PBEsol on r2SCAN+rVV10 geometries run on rock-salt MgO with 1 Al in place of Mg and 1 Li in place of Mg in a 16 f.u. cell, lowest-energy configuration found, zero stress, space group I4/mmm, pseudocubic axes with a ≤ b ≤ c (remark: not checked against measurements) finished: average a-axis dynamical effective charge of aluminum = 2.89 e, average Born effective charge of Al along the b axis = 2.89 e, avg. Al Born effective charge (BEC, cc component) = 2.74 e, average a-axis dynamical effective charge of oxygen = -1.96 e, average Born effective charge of O along the b axis = -1.96 e, avg. O Born effective charge (BEC, cc component) = -1.96 e